| Formula | System | Method | Remark | Minimum segregation energy over all sites, relative to the most stable bulk W site (negative if bound) [eV] |
|---|---|---|---|---|
| Ru at the Σ3 (112)[1-10] symmetric tilt grain boundary (coherent twin) in bcc W | solute coverage 1.36 atoms/nm² | GGA-PBEsol | the same calculation in r2SCAN missed its lab check | -0.59 |